Calculated properties

With rVV10, we obtain for a neutral selenium monovacancy (site 6 of 7) in W$_{3}$TaSe$_{7}$Te [P3m1] (48-atom cell, chemical potentials of the pure elements) a formation enthalpy of 3.1 eV.
With r2SCAN+D3(BJ), we obtain for a nitrogen dopant on an oxygen site (1-fold site) in BaH$_{5}$O$_{3}$Br [P4/nmm] (substitution level 1/12) a calculated largest gap near E$_{F}$ of 3.550 eV and a calculated energy of the lowest unoccupied state relative to the highest occupied state of 1.497 eV.
With LDA, we obtain for a neutral Y-on-In antisite in Y4InSnC2 [P-6m2] (32-atom cell) a density of states within about 0.4 eV of the Fermi energy of 0.551 states/eV per atom.
With MACE-MPA-0 (machine-learned potential), we obtain for Sc₄IrBi₂ [I4/mcm, no. 140] a V/N of 25 Å^3/atom.
With BEEF-vdW, we obtain for the (101) face of lanthanum tin oxide (La$_{6}$Sn$_{3}$O$_{2}$) [I4/mmm] (9.5 Å thin film) (remark: doubtful: it includes the strain energy of another functional's geometry) a specific surface energy of 0.8 J/m².
Calculations on the (10$\bar{1}$0) face of WNi$_{2}$ intermetallic [P6/mmm] (3.5 Å thin film) with LDA yield a density of states within about 0.2 eV of the Fermi energy of 1.590 states/eV per atom, a spin polarisation of the electronic states near the Fermi level of -20.37 % and a maximum site-projected spin moment of 0.534 Bohr magnetons.
Calculations on an aluminum dopant on an indium site in PdZnIn$_{4}$ intermetallic [P4/mmm] (substitution level 1/16) with optB88-vdW (remark: doubtful: it includes the strain energy of another functional's geometry) yield a substitutional energy of 0.0 eV.
Calculations on tin indium telluride (SnIn$_{2}$Te$_{4}$) [C2/m] with LDA yield a calculated energy band gap of 0.0 eV.
Calculations on a neutral aluminum monovacancy (site 3 of 4) in Al$_{4}$In$_{2}$P$_{5}$As [P3m1] (48-atom cell, chemical potentials of the pure elements) with HSE06 (remark: doubtful: it includes the strain energy of another functional's geometry) yield a formation enthalpy of 5.4 eV.
Calculations on Ca5MgTe5S [Cm] with SG4 (remark: doubtful: it includes the strain energy of another functional's geometry) yield a ΔE$_{mix}$ vs. C2/m Ca$_{5}$MgS$_{6}$ and C2/m Ca$_{5}$MgTe$_{6}$ of 30.97 meV atom⁻¹.
Calculations on the (100) surface of La3IrPt2 [C2/m] (6.9 Å film) with r2SCAN yield a ⟨d$_{NN}$⟩ of 2.855 Å, a distance between the top and bottom atomic planes of the slab of 5.085 Å and a minimum nearest-neighbour distance of 2.720 Å.
With r2SCAN, we obtain for Os substituting for U in Ba2UZnO6 [Fm-3m] (1 in 4) a substitutional energy of 8.8 eV.